the reaction Zr(CH3)* → Zr* + CH3* on Si-terminated ZrSi2(021) (axes c < a < b) was studied in harmonic transition-state theory on RPBE//rev-vdW-DF2 (remark: an earlier saddle may be higher), where its log10(k_1/s⁻¹), forward step, T = 200 °C equals 8.2, its log10(k_1/s⁻¹), forward step, T = 300 °C equals 8.8, its log10(k_1/s⁻¹), forward step, T = 400 °C equals 9.1 and its log₁₀(k_−1/s⁻¹), reverse step, per site with θ = 1 for each reacting adsorbate, T = 300 °C equals 8.9.

Co(CO)3(NO) adsorbed on amorphous Si3N4 with 4.3 NH2 and 4.3 NH per nm² (1.16 nm² cell) was studied in rev-vdW-DF2//r2SCAN+rVV10 (remark: not checked against measurements; one patch of a glass that a learned potential made; the reference surface relaxed to a lower form; the slab has a lower form), where its ΔE_ads for the molecularly adsorbed state (negative = stable) equals -0.42 eV.

Within r²SCAN, zirconium replacing carbon in 4H-SiC (4H structure, zirconium off-center at the quasicubic carbon site, in the +2 charge state) is found to have a distance of the zirconium atom from its nominal lattice position of 0.96 Å.

The band of the antisymmetric stretch of H bonded to Ge and Si (one mode per cell) at the reacting site after the step GeH3* → GeH* + H2(g) (at two bonded surface atoms (Si-GeH3 and Si-H)) on otherwise H-covered Si(110) (1.3 nm² cell) was studied in r2SCAN+rVV10 (remark: not checked against measurements; this method's intensities are noisy on Si and Ge, and weak ones by twofold or more; the product may have lower forms), where its out-of-plane IR intensity per cell equals 35 km/mol.

Within r2SCAN with HSE06 band edges, vanadium replacing zinc in ZnO (remark: less sure for a partly filled d or f shell; an unsure finite-size correction; the host's gap may be too narrow; this method missed its lab check) is found to have a (+3/+2) triple donor level above the valence band of 1.01 eV and a (+3/+2) triple donor level below the conduction band of 1.54 eV.

wurtzite Al0.67Sc0.33N with Ge on 6.25% of the cation sites and compensating vacancies on 2.08% of the cation sites (stress-free, one quasi-random Al28Sc16Ge3N48 cell, uniform polarization reversal through the layered hexagonal structure) was studied in HSE06 on r2SCAN+rVV10 geometries, where its theoretical band gap (at the transition state) equals 3.2 eV.

wurtzite AlN with B on 4.17% of the cation sites ((0001) film at +2% biaxial strain, one quasi-random Al46B2N48 cell, lowest unconstrained path found for polarization reversal in 48 formula units) was studied in LDA (remark: not checked against measurements), where its polarization reversal barrier equals 79.4 meV per formula unit.

gaseous AlH(iPr)⁻ (anion of: hydrido(isopropyl)aluminium) was studied in ωB97M-V//ωB97X-D3(BJ), where its spin multiplicity of the lowest electronic state equals 1.

Decohesion at a (111) layer of interstitial hydrogen atoms in Ge (space group Fd-3m) (Γ_H = 3.58 nm⁻² (1 per 2 primitive 2D cells), cell charge q = 0, cleaved between atomic planes spaced by 2.46 Å) was studied in PBEsol on rescaled r2SCAN geometries (remark: not checked against measurements; may be of another magnetic state; less certain, as the guest may lift the face's reconstruction), where its change in relaxed work of separation per H atom (bulk-to-surface segregation energy, negative if embrittling) equals -1.82 eV, its relative change in relaxed work of separation with respect to the pure crystal equals -49.2 % and its ideal work of separation to form two relaxed surfaces equals 1.082 J/m^2.

Within r2SCAN+rVV10, Si-doped antipolar orthorhombic Pbca HfO2 with 6.25% of the cation sites occupied by Si (epitaxially strained to the (111) plane of the polar phase at -3% biaxial strain, in its own lowest-energy orientation, single Hf30Si2O64 SQS) is found to have an average Bader charge of Si of 3.28 e, an average Bader charge of Hf of 2.72 e and an average Bader charge of O of -1.38 e.

A Zn atom (bonded to 5 O; to 4 O without the defect; 2.51 Å from the defect) at interstitial H (charge +1; as a hydroxyl; nearest metals Zn at 2.5 Å, Zn at 2.5 Å, Zn at 2.5 Å, In at 2.6 Å and In at 2.7 Å) in amorphous In-Ga-Zn oxide (In:Ga:Zn = 2:1:2) was studied in HSE06 on r2SCAN geometries (remark: such values missed their lab check; a learned potential made the glass; the structure isn't a minimum in HSE06), where its ⁶⁷Zn quadrupolar coupling constant C_Q equals 9.4 MHz.

zinc at the [1-10] tilt Σ3 (112) symmetric coincidence-site-lattice grain boundary in BCC Mo (A = 0.73 nm² per solute) was studied in r²SCAN (remark: only its sign was checked against measurements), where its Rice-Wang change in cleavage work per impurity atom (negative when embrittling), impurity at its minimum-energy site on either cleaved surface equals -1.00 eV and its change in work of separation per unit area (solute at its most stable site on either fracture surface) equals -0.22 J/m^2.

Within ωB97M-V//ωB97X-D3(BJ), the gas-phase dissociative ionization e⁻ + c-C4H2F4 → C4HF4⁺ (SMILES FC1(F)[C]=CC1(F)F) (rearranged) + H + 2 e⁻ (parent molecule: 3,3,4,4-tetrafluorocyclobutene) is found to have a thermochemical reaction threshold ΔE(0 K) of 12.56 eV.

Within LAK on r2SCAN geometries, an O atom (bonded to 2 In and 1 Ga; to 3 In and 1 Ga without the defect; 3.08 Å from the defect) at an O vacancy holding one H (charge +1; as H on metal; the missing O was bonded to 3 In and 1 Zn; nearest metals In at 2.1 Å, In at 2.2 Å, Zn at 2.4 Å, In at 2.8 Å and In at 3.4 Å) in amorphous InGaZnO_x (In/Ga/Zn molar ratio 10/1/1) (remark: such values missed their lab check; a learned potential made the glass) is found to have a NQCC C_Q for ¹⁷O of 4.11 MHz.

ZrNi2Al5 (space group I4/mmm) (structure optimized with r2SCAN) was studied in r2SCAN with spin–orbit coupling + Boltzmann transport with a constant relaxation time (remark: the same calculation in r2SCAN missed its lab check on Hall coefficients for a constant mean free path; so anisotropic that a polycrystal's value can lie far from the mean), where its ordinary low-field Hall coefficient R_H for B ∥ a at 295 K (negative for electrons) equals 1.79 ×10⁻¹⁰ m³/C, its ordinary Hall resistivity per unit field ρ_H/B at 295 K for weak B along c (negative for electron-like conduction) equals -0.080 ×10⁻¹⁰ m³/C and its directional mean of the ordinary Hall coefficient for ω_cτ ≪ 1 at 295 K (R_H < 0 for electrons) equals 1.17 ×10⁻¹⁰ m³/C.

An O atom (bonded to 1 In, 1 Ga and 1 Zn; 3.53 Å from the defect) at interstitial H (charge -1; as H on metal; nearest metals Zn at 1.7 Å, Zn at 1.9 Å, Zn at 2.1 Å, Ga at 2.7 Å and Zn at 2.7 Å) in reduced-density amorphous InGaZnO4 (ρ = 5.53 g cm⁻³) was studied in r²SCAN (remark: not checked against measurements; a learned potential made the glass; usually not the lowest form at this charge; without the cell's charged background, about 0.2 eV higher per unit of positive charge; with the core hole its sign may differ), where its O 1s binding energy shift in the initial-state approximation, relative to the O mean in the pristine film equals -0.73 eV and its initial-state contribution to the O 1s binding energy shift, referenced to the same atom with no defect present equals -0.12 eV.

Within r²SCAN, the oxygen self-interstitial neighboring carbon replacing silicon in quartz (SiO2) (space group P3221) (in the q = 0 charge state) (remark: such values missed their lab check) is found to have an initial-state O 1s BE shift vs. pristine bulk (one atom, 0.7 Å from defect center) of 2.10 eV, an initial-state O 1s ΔBE referenced to the defect-free host (1 atom, distance to defect center 1.7 Å, algebraic minimum over 2 nonequivalent sites at that distance) of 0.57 eV, an initial-state ΔE_B(O 1s) w.r.t. perfect crystal (one atom at r = 1.7 Å from defect center, higher-valued of 2 site types at this r) of 0.77 eV, an initial-state O 1s ΔBE referenced to the defect-free host (1 atom, distance to defect center 1.8 Å, algebraic minimum over 2 nonequivalent sites at that distance) of 0.56 eV, an initial-state ΔE_B(O 1s) w.r.t. perfect crystal (one atom at r = 1.8 Å from defect center, higher-valued of 2 site types at this r) of 1.32 eV and an initial-state O 1s BE shift vs. pristine bulk (one atom, 3.0 Å from defect center) of 0.06 eV.

gaseous SnClBr2⁻ (singlet, anion of: dibromochlorotin) was studied in ωB97X-D3(BJ), where its R_Sn–Cl equals 2.446 Å, its distance from central Sn to ligand Br equals 2.601 Å, its bond angle ∠(Br–Sn–Br) equals 97 ° and its Br-Sn-Cl bond angle equals 96 °.

ScCp3 adsorbed on hydroxylated α-Al2O3(0001), with 15.3 bridging OH per nm² (coverage 0.73 per nm², intact) was studied in RPBE-D3//r2SCAN+rVV10 (remark: not checked against measurements), where its E_ads (negative for stable adsorption) equals -0.90 eV.

Within RPBE//rev-vdW-DF2, O–Si bond cleavage in adsorbed SiO on Rh(111), leaving O* and Si* (remark: not checked against measurements) is found to have a Δ_rE for separately adsorbed species of 0.69 eV.

an unsupported w-AlN(0001) film (P6_3mc, 2 cation layers) (2×2 cell (33 Å²), adsorbed ion pairs at 3 per cell, F⁻ on the positive face, H⁺ on the negative face) was studied in LDA on r2SCAN+rVV10 geometries (remark: not checked against measurements; sensitive to the arrangement of H), where its ΔE_vac (P+ surface minus P− surface) equals 4.40 eV.

CH3CHCH* → CH3CCH* + H* on Ir(111) was studied in rev-vdW-DF2 (remark: this method missed its lab check), where its intrinsic activation energy of the surface step, from the adsorbed reactant equals 0.28 eV.

A Zn atom (bonded to 4 O; 3.48 Å from the defect) at an O vacancy holding one H (charge -1; as H on metal; the missing O was bonded to 2 In and 1 Zn; nearest metals In at 1.6 Å, In at 1.8 Å, Zn at 2.3 Å, In at 3.2 Å and In at 3.3 Å) in amorphous In-Zn oxide (In:Zn = 1:1) was studied in HSE06 on r2SCAN geometries (remark: such values missed their lab check; a learned potential made the glass; the structure isn't a minimum in HSE06; it may ionize in a larger cell; metals trap two of the electrons, and in HSE06 such forms are almost never as stable as charge +1), where its ⁶⁷Zn quadrupolar coupling constant C_Q equals -24.1 MHz.

Within harmonic transition-state theory on rev-vdW-DF2, the reaction C2H5* + O* → CH3CH* + OH* on Ru(10-11) (remark: this method missed its lab check on barriers) is found to have a log10(k_f/s⁻¹) at 200 °C, per site at unit coverages of 1.7, a log10(k_f/s⁻¹) at 300 °C, per site at unit coverages of 3.7, a log10(k_f/s⁻¹) at 400 °C, per site at unit coverages of 5.2 and a log₁₀(k_−1/s⁻¹), reverse step, per site with θ = 1 for each reacting adsorbate, T = 300 °C of 3.9.